Computed values

We ran r²SCAN+U on ZnMn2GeO6 (R3) and found that its electron mass (in the ab plane) is 2.0 m_e and its electron mass (along c) is 1.7 m_e.
When orthorhombic Br3 I1 Pd1 Rb2 (Amm2, #38) is calculated with r²SCAN+rVV10, the electron mass (along c) is 0.48 m_e, the electron mass (along b) is 0.61 m_e and the electron mass (along a) is 7.3 m_e.
We ran r²SCAN+rVV10 on Y2Se3 (Fddd) and found that its electron mass (along b) is 0.34 m_e, its electron mass (along a) is 0.46 m_e and its electron mass (along c) is 0.49 m_e.
We ran r²SCAN on monoclinic C2 O6 Pt1 Rb2 (C2/m, #12) and found that its electron mass (along b) is 0.33 m_e and its electron mass (along c) is 4.2 m_e.
When monoclinic calcium orthotellurate (Ca₃TeO₆) (P2₁/c, #14) is calculated with r²SCAN, the electron mass (along b) is 0.57 m_e, the electron mass (along a) is 0.62 m_e and the electron mass (normal to the ab plane) is 0.67 m_e.
When monoclinic Ca1 Ni2 O4 (P2/c, #13) is calculated with r²SCAN+U, the electron mass (along b) is 1.7 m_e, the electron mass (at 16° from c) is 1.7 m_e and the electron mass (at 16° from the normal to the bc plane) is 7.5 m_e.
We ran r²SCAN+rVV10 on tetragonal Bi2 Ca4 S1 (I4/mmm, #139) and found that its electron mass (in the ab plane) is 0.29 m_e and its electron mass (along c) is 1.1 m_e.
We ran r²SCAN+U on monoclinic Mn1 Na1 O4 Rb2 (P2₁/m, #11) and found that its electron mass (along b) is 7.0 m_e, its electron mass (at 4° from [10−1]) is 8.1 m_e and its electron mass (at 12° from [101]) is 14 m_e.
We ran r²SCAN on orthorhombic O11 Zr6 (Pmm2, #25) and found that its electron mass (along b) is 1.1 m_e and its electron mass (along a) is 1.3 m_e.
When monoclinic niobium trisulfide (NbS₃) (P2₁/c, #14) is calculated with r²SCAN+rVV10, the electron mass (along b) is 0.32 m_e, the electron mass (along a) is 0.68 m_e and the electron mass (along c) is 4.2 m_e.
We ran r²SCAN on tetragonal O4 Pb1 Rb2 Zn1 (I-4, #82) and found that its electron mass (in the ab plane) is 0.46 m_e and its electron mass (along c) is 0.38 m_e.
We ran r²SCAN on metavariscite-type InPO₄·2H₂O and found that its electron mass (at 9° from the normal to the bc plane) is 0.50 m_e, its electron mass (along b) is 0.51 m_e and its electron mass (at 9° from c) is 0.53 m_e.